Q: What does r2SCAN0 give for Pd8BrF15 (R3)?
A: The formation energy from the elements is -1.56 eV/atom.